Task: estimate the r2SCAN molecular dynamics result for one impact of a neutral 25 eV F atom on adsorbate-free Mo(110) (0° off normal, aimed 0.1 Å from the uppermost Mo, initial line of flight 0.10 Å from top Mo and 1.47 Å from Mo at depth 2.1 Å, T_sub = 0 K) (remark: not checked against measurements; one trajectory, not a mean).
Answer: final kinetic energy of the scattered F atom 11.69 eV, E_out/Ein for reflected F 46.8 %, exit angle of the scattered F from the surface normal 14 ° and change in flight direction of the F projectile on reflection 166 °